Computed values

Compound, Functional, Remark, Result
Si0.4375Ge0.5625/Si0.875Sn0.125 on Si0.5Ge0.5(001), HSE06 + spin-orbit coupling, -, conduction band offset ΔEc (positive if lower in Si0.4375Ge0.5625) -0.220 eV; valence band offset ΔEv (positive if lower in Si0.875Sn0.125) 0.0975 eV; calculated bandgap of Si0.4375Ge0.5625 0.966 eV; calculated bandgap of Si0.875Sn0.125 0.844 eV
β-Al0.75Ga1.25O3/β-Al0.5Ga1.5O3 on β-Ga2O3(001), a dielectric-dependent hybrid + spin-orbit coupling, -, conduction band offset ΔEc (positive if lower in β-Al0.75Ga1.25O3) -0.230 eV; calculated bandgap of β-Al0.75Ga1.25O3 5.71 eV; calculated bandgap of β-Al0.5Ga1.5O3 5.39 eV
Al0.4375Ga0.5625As/Ge on Ge(110), HSE06 + spin-orbit coupling, this method failed a lab check: barrier for electrons, conduction band offset ΔEc (positive if lower in Al0.4375Ga0.5625As) -0.332 eV
interface of SiGe (87.5% Ge) with SiGe (31.25% Ge) on a (001) Si0.53125Ge0.46875 substrate, HSE06 + spin-orbit coupling, -, conduction band offset ΔEc (positive if lower in Si0.125Ge0.875) -0.368 eV; valence band offset ΔEv (positive if lower in Si0.6875Ge0.3125) 0.520 eV; calculated bandgap of Si0.125Ge0.875 0.760 eV; calculated bandgap of Si0.6875Ge0.3125 0.912 eV
GaAs0.375P0.625/GaAs0.8125Sb0.1875 on GaAs(110), HSE06 + spin-orbit coupling, -, conduction band offset ΔEc (positive if lower in GaAs0.375P0.625) -0.137 eV; valence band offset ΔEv (positive if lower in GaAs0.8125Sb0.1875) -0.512 eV; calculated bandgap of GaAs0.375P0.625 1.69 eV; calculated bandgap of GaAs0.8125Sb0.1875 1.04 eV
interface of InGaSb (50% In) with In0.25Al0.625Ga0.125Sb on a (001) GaSb substrate, HSE06 + spin-orbit coupling, -, conduction band offset ΔEc (positive if lower in In0.5Ga0.5Sb) 0.553 eV; valence band offset ΔEv (positive if lower in In0.25Al0.625Ga0.125Sb) 0.329 eV; calculated bandgap of In0.5Ga0.5Sb 0.328 eV; calculated bandgap of In0.25Al0.625Ga0.125Sb 1.21 eV
β-Ga2O3/β-Al0.25Ga1.75O3 on β-Al0.75Ga1.25O3(−201), a dielectric-dependent hybrid + spin-orbit coupling, -, conduction band offset ΔEc (positive if lower in β-Ga2O3) 0.176 eV; calculated bandgap of β-Ga2O3 5.21 eV; calculated bandgap of β-Al0.25Ga1.75O3 5.42 eV
interface of InGaSb (62.5% In) with InAlSb (56.25% In) on a (001) InSb substrate, HSE06 + spin-orbit coupling, a layer has next to no gap, conduction band offset ΔEc (positive if lower in In0.625Ga0.375Sb) 0.545 eV; valence band offset ΔEv (positive if lower in In0.5625Al0.4375Sb) 0.194 eV; calculated bandgap of In0.625Ga0.375Sb -0.135 eV; calculated bandgap of In0.5625Al0.4375Sb 0.604 eV